{"formula": "bare C54-TiSi2(001)", "case": "MoCl5 adsorbed on a full inhibitor layer of butylphosphonic acid (bound by BuPO3H2 → PC4H10O3* + H*; 3.8 per nm²), 1.57 nm² cell, gas at 10 Pa", "xc": "transition-state theory on rev-vdW-DF2//r²SCAN+rVV10", "remark": "not checked against measurements; each molecule is taken to wait as the bound ion; the adsorbed precursor is ionized, so this holds only at about one per cell; the slab has a lower form; with estimated vibrations", "log10 θ_eq of the intact molecule at 400 °C, neglecting reactions": -1.4}